Computed values

YInGa4Sc2N8 (I-4m2)
functional: DFT-PBEsol
D_calc: 5.333 g/cm3
average distance from each atom to its closest neighbor: 2.016 Å
lattice parameter a: 6.678 Å
length of lattice vector c: 9.561 Å
average distance from In to its 4 nearest neighbors: 2.154 Å
average distance from Y to its 4 nearest neighbors: 2.186 Å

monoclinic ordered GaSe0.25S0.75 (Pm, #6), Ga_i^{×}, supercell size: 32 atoms, reference: pure elements
functional: DFT-PBEsol
defect formation enthalpy ΔH_f: 2.04 eV

Ga2CO (R3m)
functional: DFT-r2SCAN
atomic volume: 12.3 Å3/atom

(11-20)-oriented rhombohedral MgPbSeTe surface (R3m, #160), film 8.5 angstroms in thickness
functional: HSE06@PBE
theoretical VBM–CBM gap: 2.13 eV

(001)-oriented monoclinic AgAsO2 surface (C2, #5), film 12.6 angstroms in thickness
functional: DFT-r2SCAN
electron affinity (EA): 2.69 eV

orthorhombic Zr2NbMoN4 (Pmm2, #25), V_Mo^{×}, supercell size: 32 atoms, reference: pure elements
functional: DFT-r2SCAN
defect formation enthalpy ΔH_f: 0.31 eV

HfZr2S6 (C2/m)
functional: PBE+D3(BJ)
atomic volume: 21.7 Å3/atom

tetragonal Hf2NiPtGe2 (P-4m2, #115)
functional: PET-OMat-S (machine-learned potential)
bulk modulus K: 143 GPa

hexagonal SiC (P-6m2, #187)
functional: HSE06@PBE
theoretical VBM–CBM gap: 2.61 eV
experiment: SiC (4H, P63mc): band gap 3.26 eV (300 K)

InTe (R3m), sheet, 1 layer
functional: PBEsol+D3(BJ)
hole effective mass (harmonic mean over directions): 3.400 mₑ

(110)-oriented BC8 Ge surface, film thickness: 7.4 Å, termination: H
functional: DFT (LDA)
theoretical minimum vertical band gap: 0.626 eV

tetragonal CoSi2 (I4/mmm, #139), C_i^{×}, (001)-oriented, in-plane biaxial strain of -1.2%, supercell size 24 atoms
functional: DFT-PBE
electronic density of states near the Fermi level (within about 0.4 eV): 0.225 states/eV per atom